DFT results

Ni7Zn (Fm-3m) by r2SCAN => formation energy per atom -0.05 eV per atom
BaSrTaMoO6 (#194) by r2SCAN => formation energy per atom -2.95 eV per atom
FeAuSe2 (#33) by r2SCAN => formation energy per atom -0.20 eV per atom
Tl2In4O7 (#147) by r2SCAN+rVV10 => formation energy per atom -1.55 eV per atom
Gd2InGe2 (P4/mbm) by r2SCAN => formation energy per atom -0.78 eV per atom
B2 AuZn by r2SCAN => formation energy per atom -0.22 eV per atom [experiment: formation enthalpy = -46.1 kJ/mol (298 K)]
Rb2AuGaCl6 (#225) by r2SCAN+rVV10 => formation energy per atom -1.50 eV per atom
ordered Ga1.5Al1.5O3N (#166) by r2SCAN => formation energy per atom -2.19 eV per atom
CaNi2Al2 (I4/mmm) by r2SCAN => formation energy per atom -0.35 eV per atom
Lu5Se4 (R-3m) by r2SCAN => formation energy per atom -1.55 eV per atom
Li2Sr2MnN4 (C2/c) by r2SCAN => formation energy per atom -0.77 eV per atom
europium(II) sulfate (EuSO4) (#63) by PBE => formation energy per atom -2.11 eV per atom
barium fluoride (BaF2) (#11) by PBE => formation energy per atom -3.81 eV per atom [experiment: BaF2 (Fm-3m): formation enthalpy = -1207.1 kJ/mol (298 K)]
CsNi2Te2 (I4/mmm) by r2SCAN => formation energy per atom -0.47 eV per atom
Mn5Cl6 (#162) by r2SCAN => formation energy per atom -0.92 eV per atom
UZr2O6 (P42/nmc) by r2SCAN => formation energy per atom -3.63 eV per atom
CsCeCdSe3 (#63) by r2SCAN => formation energy per atom -1.63 eV per atom
SmCd3 (P63/mmc) by PBEsol => formation energy per atom -0.27 eV per atom
KGdPdO3 (#12) by r2SCAN => formation energy per atom -2.17 eV per atom
Tl4Ca3Mn2S7 (#164) by r2SCAN => formation energy per atom -1.32 eV per atom
U3Rh4Ge4 (#217) by r2SCAN => formation energy per atom -0.58 eV per atom
Mn2Fe4Ir3Pt3 (P4/mmm) by PBE => formation energy per atom -0.24 eV per atom
Tb2PtGe2 (#12) by PBE => formation energy per atom -1.01 eV per atom
Mo2Te3Se (R3m) by r2SCAN+rVV10 => formation energy per atom -0.41 eV per atom
Li4Ti3O8 (#5) by r2SCAN+U => formation energy per atom -2.92 eV per atom
zavaritskite (bismuth oxide fluoride) (#129) by vdW-DF-cx => formation energy per atom -1.90 eV per atom
LiZn2BO4 (#31) by r2SCAN => formation energy per atom -2.09 eV per atom
YCoNi2 (#166) by PBEsol => formation energy per atom -0.30 eV per atom
Zr2Ni2AlSb (#115) by PBE => formation energy per atom -0.68 eV per atom
CsDyZnTe3 (#63) by r2SCAN => formation energy per atom -1.32 eV per atom
LiAl(PO4)(OH) (P-1) by r2SCAN+rVV10 => formation energy per atom -2.60 eV per atom
disodium disulfate (Na2S2O7) (#1) by PBEsol => formation energy per atom -1.67 eV per atom [experiment: Na2S2O7 (P-1): formation enthalpy = -1925.1 kJ/mol (298 K)]